DFT results

C₂₄H₁₀F₂₄N₁₀Rh₂ (space group P1̄, triclinic) by rVV10 → largest N–ligand distance in the first coordination shell 1.359 Å
TlInMnSnI₆ (space group R3, rhombohedral) by r2SCAN meta-GGA → net spin moment 0.50 μB/atom
Ac₂SeH₄ (space group R3̄m, rhombohedral) by DSH → calculated smallest direct gap 3.975 eV
Sr₂HfNbSe₆ (space group P4/mmm, tetragonal) by optB86b-vdW → mean density of states in a window of roughly ±0.2 eV centred on EF 0.331 states/eV per atom
SNF (space group P4̄2₁c, tetragonal), pressure: 2 GPa by GW (G₀W₀@r2SCAN) → calculated band gap Eg 5.72 eV
ordered Ta₀.₅Nb₀.₅As (space group Pc, monoclinic) by DFT (PBEsol) → formation enthalpy -0.68 eV per atom
ordered Mg₀.₅Cd₀.₅Se (space group P4/mmm, tetragonal) by r2SCAN+D4 → average volume per atom 21.7 Å3/atom
Ta2MoSe4Te2 (space group P3m1), +4.5% biaxial strain in the (0001) plane, other dimensions held by MVS → calculated band gap Eg 0.00 eV
Pt₃C (space group P6₃22, hexagonal) by vdW-DF2 → spectral reflectance at 589 nm 51.15 %, n(589 nm) 2.994, extinction coefficient k at 589 nm 2.927, n(193 nm) 1.367, extinction coefficient k at 193 nm 2.012
YTiF6 (space group Fm-3m), +1% biaxial strain in the (110) plane by r2SCAN meta-GGA → calculated density 2.907 g/cc
Y₃Sc₂GaN₆ (space group Pmm2, orthorhombic) by MACE-MPA-0 (machine-learned potential) (remark: without LO-TO splitting) → highest-frequency Γ mode without LO–TO splitting 582 1/cm
beryllium diphosphide (space group P2₁/c, monoclinic), -0.5% equibiaxial strain in (010) by r2SCAN meta-GGA (remark: doubtful) → CBM effective mass 0.44 m0